zinc-blende silicon carbide, fluorine-for-carbon substitution (F_{C}), q = +2, S = 1/2, n_def = 1 × 10²⁰ cm⁻³, no scattering by free electrons or holes / HSE06 (partly with r2SCAN force constants) + T-matrix and Boltzmann transport (remark: the same calculation in r2SCAN missed its lab check on dopants that give free carriers; the defect's scattering is probably a little low; leaves out scattering by the defect's spin or reorientation; from a small supercell, whose images affect the defect strongly; rough, as an atom is too loosely held to be harmonic) / mean phonon-defect scattering rate τ⁻¹ at a frequency of 2 THz: 5.0 ns⁻¹ / mean phonon-defect scattering rate τ⁻¹ at a frequency of 3 THz: 720 ns⁻¹ / mean phonon-defect scattering rate τ⁻¹ at a frequency of 4 THz: 27 ns⁻¹ / mean phonon-defect scattering rate τ⁻¹ at a frequency of 6 THz: 77 ns⁻¹ / mean phonon-defect scattering rate τ⁻¹ at a frequency of 8 THz: 170 ns⁻¹ / mean phonon-defect scattering rate τ⁻¹ at a frequency of 12 THz: 84 ns⁻¹
(111)-stacked superlattice of MgO and CaO, both in the sodium chloride structure, 3/1 cation-plane sequence, zero-stress R-3m structure, pseudocubic axis convention a ≤ b ≤ c / PBEsol (remark: the same calculation in PBEsol on the r2SCAN+rVV10 structure missed its lab check) / a-axis high-frequency permittivity ε_∞: 3.46 / ε_∞ along b: 3.46 / optical dielectric constant along the c axis: 3.46
polar Pca2₁ Hf0.5Zr0.5O2 with cation-site fractions of 6.25% Ge and 6.25% Ti, σ = 0, Hf14Zr14Ge2Ti2O64 SQS (one configuration), lowest path found for P reversal of 32 f.u., no constraint on the path / PBEsol (remark: not checked against measurements; may be too low; the saddle is unconfirmed) / energy barrier to polarisation reversal, ΔE_b: 11.0 meV per formula unit
H adatom on Ir(110) / transition-state theory on PBEsol (remark: the same calculation in r2SCAN+rVV10 missed its lab check on barriers) / hopping rate per path in the second easiest direction at 25 °C: 2.2e+08 s⁻¹ / hopping rate per path in the second easiest direction at 100 °C: 2e+09 s⁻¹ / hopping rate per path in the second easiest direction at 250 °C: 2.9e+10 s⁻¹ / hopping rate per path in the second easiest direction at 400 °C: 1.3e+11 s⁻¹
amorphous multicomponent oxide with In, Ga and Zn cations in a mole ratio of 5:1:3, In atom (bonded to 5 O; 3.99 Å from the defect) (the lower in coupling of 2 such) at an O vacancy holding two H (charge 0; as two H on metals; the missing O was bonded to 2 In and 2 Zn; nearest metals In at 2.1 Å, Zn at 2.3 Å, In at 2.4 Å, Zn at 2.6 Å and Zn at 3.7 Å) / r²SCAN (remark: such values missed their lab check, which had only other elements; a learned potential made the glass) / ¹¹⁵In quadrupole coupling C_Q (eQV_zz/h): -162 MHz / quadrupolar asymmetry parameter η_Q: 0.77
diffusion of the interstitial B along the Σ5 (210)[001] symmetric tilt grain boundary in fluorite NiSi2 / r²SCAN (remark: not checked against measurements; a path might leave an antisite behind; some host atoms leave their sites in the lowest form) / lowest activation energy for migration along the boundary minus that in the bulk: 1.69 eV / migration barrier in the easiest direction minus the bulk's, plus the segregation energy: -1.87 eV
GaAs (gallium arsenide), oxygen-beryllium pair (O_{As}–Be_{Ga}), charge -1, spin 1/2, about Cs symmetry, nucleus: Ga with 4 As at 2.44 to 2.46 Å, 4.06 Å from the atom with the most spin / HSE06 (remark: this charge is never the stable one; the isotropic part lacks core polarization) / ⁶⁹Ga principal hyperfine coupling constant (smallest in magnitude): 119 MHz / middle principal value of A(⁶⁹Ga) by magnitude: 121 MHz / ⁶⁹Ga A-tensor eigenvalue of largest magnitude: 140 MHz
threefold-coordinated Ge with two Si and one Ge neighbours and an unpaired dangling bond, near SiO2 on relaxed Si0.5Ge0.5(001), 0.5 Å into the Si0.5Ge0.5 from interface 2, total charge 0, reaction: Ge• + HCl → Ge-Cl + H / r2SCAN+rVV10 (remark: one path at one site in one model; not checked against measurements) / E(separated products) − E(separated reactants): 0.95 eV
the reaction NiCp2* + H* → Ni(Cp)* + CpH* on Al-terminated Ni2Al3(10-11) / harmonic transition-state theory on optB88-vdW//rev-vdW-DF2 (remark: the same calculation in rev-vdW-DF2 missed its lab check on barriers; the path may rise further; only an estimate, as no saddle converged) / 200 °C forward rate constant per site at unit coverages, log10(k/s⁻¹): -6.0 / 300 °C forward rate constant per site at unit coverages, log10(k/s⁻¹): -2.6 / 400 °C forward rate constant per site at unit coverages, log10(k/s⁻¹): -0.2 / log10 of the reverse reaction rate per site in s⁻¹ at unit coverages and 300 °C: -27.1
monoclinic HfO2 (P21/c), Mg on Hf's site next to interstitial H, net spin 1 μB at charge -2 and 0 μB at charge -3, in a metastable form at charge -2 / HISS (remark: one charge is never the lowest (negative U); the pair isn't bound at some charges; one vibration describes it poorly; the host also self-traps holes; such values missed their lab check) / emission FWHM at 0 K for hole capture in charge state -3: 0.51 eV
W(NtBu)2(NMe2)2 adsorbed on Ge(100)-(2×1), with one OH and one H on each dimer, and every OH on the same side of the row, 0.39 intact molecules per nm² / RPBE-D3//r2SCAN+rVV10 (remark: not checked against measurements) / adsorption energy E_ads (negative = exothermic): -0.86 eV
dissociation of adsorbed HCOOH to adsorbed HCO and OH on the Mo(110) surface with CO preadsorbed at a coverage of 7.1 nm⁻², surface cell area 1.12 nm² / harmonic transition-state theory on optB88-vdW//rev-vdW-DF2 (remark: the same calculation in rev-vdW-DF2 missed its lab check on clean surfaces' barriers) / base-10 logarithm of the forward reaction rate constant in s⁻¹ at 200 °C: 10.5 / base-10 logarithm of the forward reaction rate constant in s⁻¹ at 300 °C: 11.0 / base-10 logarithm of the forward reaction rate constant in s⁻¹ at 400 °C: 11.4
gas-phase reaction between Ta(CH3)3Cl2 and CH3 yielding Ta(CH3)3Cl and CH3Cl by abstraction / ωB97X-D3(BJ) / entropy change from separated reactants to the transition state on the doublet potential energy surface at 298 K and 1 bar: -122.3 J/(mol K) / ΔZPVE from the separated reactants to the doublet TS: 12.5 kJ mol⁻¹
N vacancy decorated with 2 H atoms in the interfacial region of Al2O3 on GaN(0001), in the GaN, 1.5 Å away from interface 1 with Al2O3, gallium face (0001) / TASK (remark: one site in one model; one charge is only metastable; an unsure charge correction; the same calculation in HSE06 missed its lab check) / (-1/-3) charge transition level above the VBM of GaN: 3.61 eV / (-2/-3) charge transition level above the VBM of GaN: 3.46 eV
clean (10-10) surface of GaN, Si atom (bonded to 3 C and Cl) of intact adsorbed SiMe3Cl, θ = 1.01 nm⁻² / PBEsol ΔSCF on r2SCAN+rVV10 geometries (remark: not checked against measurements; at best metastable, as a reacted form is lower) / Si 2p3/2 binding energy shift relative to Si bonded to 3 C and one Cl in gas-phase SiMe3Cl: -0.20 eV
cubic yttria, silicon-nitrogen pair (Si_{Y}–N_{O}), charge -2, C1 symmetry, local vibrational mode: the 2nd highest of 3, mainly a stretch of O-Si / r²SCAN / fraction of the mode's kinetic energy on one O atom 1.73 Å from the defect Si atom: 0.58 / kinetic energy distribution (KED) fraction for the Si atom in the defect: 0.28 / displacement angle θ relative to ⟨100⟩ (defect Si): 18 deg